Simulation summary

a shorted capacitor of polar (Pca21) Hf0.5Zr0.5O2 (001) between Ti-ended TiN(111) electrodes, 8 cation planes thick, ordered alloy, rock-salt TiN strained to fit the film, abrupt single-domain model, polarization counted from cubic fluorite, with 1/2 O added for each outermost cation at its top interface, at the bottom electrode by LDA on r2SCAN+rVV10 geometries (remark: the same calculation in r2SCAN+rVV10 missed its lab check; electrons in the film probably pin an interface's barrier; includes any change in the interface's bonding) => change in the electron barrier on polarization switching (pointing away from the electrode minus toward it) 0.38 eV
shorted capacitor of wurtzite Al0.67Sc0.33N (0001) on Al(111) and under Ru(0001), 8 cation planes thick, ordered alloy with zigzag chains of the rarer cation, fcc Al and hcp Ru strained to fit the film, abrupt single-domain model, at the top electrode by TASK on r2SCAN+rVV10 geometries (remark: the same calculation in r2SCAN+rVV10 missed its lab check; an electrode reconstructed; includes any change in the interface's bonding) => change in the electron barrier on polarization switching (pointing away from the electrode minus toward it) -0.51 eV